Simulation summary

[r2SCAN+rVV10] α-cristobalite SiO2(101) with 4.9 single silanols per nm², F atom (in F4W; bonded to W; accepting an H bond from O; one of 2 alike) of the adsorbed product of the step O-H* + O-WF5* → (O)2WF4* + HF (earlier: WF6 binds at O-H and loses F as HF), coverage 0.61 per nm² (remark: the product may have lower forms): bond length F-W = 1.87 Å, hydrogen-bond length from H to its acceptor (accepted from O) = 1.97 Å, height above the adsorbate-free surface's top heavy atom = 0.9 Å